DFT results

crystal & case & theory & remark & smallest interatomic distance between non-bonded adsorbate H and surface Cl atoms [Å] & largest adsorption-induced change in Ni-C bond length [Å] \\
\hline
NiCp2 adsorbed on Si(100)-(2×1), with one Cl on each dimer atom & intact molecule, surface coverage 0.85 nm^-2 & r2SCAN+rVV10 & the gap nearly closes, so it's sensitive to the cell and method & 2.92 & -0.020 \\